Task: estimate the PET-MAD-S 1.6 (machine-learned potential) result for Nb3Zr2C2N3 (I4mm) ((100) in-plane biaxial strain of -3%).
Answer: strain energy per atom 28.73 meV per atom and average of the two in-plane principal stresses (tension taken as positive) -13.88 GPa

Task: estimate the PET-OMAD-S (machine-learned potential) result for Ni8GeSi7 (Cm) ((001) in-plane biaxial strain of -1.6%).
Answer: strain energy per atom 3.946 meV per atom and average of the two in-plane principal stresses (tension taken as positive) -3.396 GPa

Task: estimate the MACE-MPA-0+D3(BJ) (machine-learned potential) result for Al3GaP3As (R3m) (+2% strain applied along the [0001] axis).
Answer: strain energy per atom 3.657 meV per atom and axial stress under uniaxial loading (tensile positive) 2.837 GPa

Task: estimate the PBEsol result for GeSiO4 (C2) (+4.5% strain applied along the [001] axis).
Answer: strain energy per atom 0.212 meV per atom and axial stress under uniaxial loading (tensile positive) -0.201 GPa

Q: What does PET-OMat-S+D3(BJ) (machine-learned potential) give for SnHf2SiO8 (P-1) ((010) in-plane biaxial strain of +1%)?
A: The strain energy per atom is 2.546 meV per atom and the average of the two in-plane principal stresses (tension taken as positive) is 3.562 GPa.

Task: estimate the PET-OMat-S (machine-learned potential) result for 211 MAX phase AlNb2C ((11-20) in-plane biaxial strain of +1%).
Answer: strain energy per atom 2.861 meV per atom and average of the two in-plane principal stresses (tension taken as positive) 3.068 GPa

Task: estimate the MACE-MPA-0 (machine-learned potential) result for orthorhombic lanthanum scandate ((001) in-plane biaxial strain of +2.4%).
Answer: strain energy per atom 11.64 meV per atom and average of the two in-plane principal stresses (tension taken as positive) 5.602 GPa

Task: estimate the PET-OMAD-S (machine-learned potential) result for Pt2PdCoGe2Si2 (I4mm) (+1.5% (001) biaxial strain, out-of-plane dimension fixed).
Answer: strain energy per atom 6.703 meV per atom and average of the two in-plane principal stresses (tension taken as positive) 4.853 GPa

Q: What does PBE give for wurtzite magnesium telluride (+2.4% strain applied along the [0001] axis)?
A: The strain energy per atom is 2.629 meV per atom and the axial stress under uniaxial loading (tensile positive) is 1.050 GPa.

Task: estimate the GFN1-xTB (tight binding) result for In2Ga2N3As (Pmm2) (+1.5% biaxial strain in the (100) plane, other dimensions held).
Answer: strain energy per atom 4.121 meV per atom and average of the two in-plane principal stresses (tension taken as positive) 2.529 GPa

Task: estimate the MACE-MPA-0 (machine-learned potential) result for NbTiSr2O6 (P4/mmm) ((110) in-plane biaxial strain of -1.2%).
Answer: strain energy per atom 4.255 meV per atom and average of the two in-plane principal stresses (tension taken as positive) -4.507 GPa

Task: estimate the PET-MAD-S 1.6 (machine-learned potential) result for NbTaLiNaO6 (R3) (+0.5% strain applied along the [1-100] axis).
Answer: strain energy per atom 0.169 meV per atom and axial stress under uniaxial loading (tensile positive) 0.930 GPa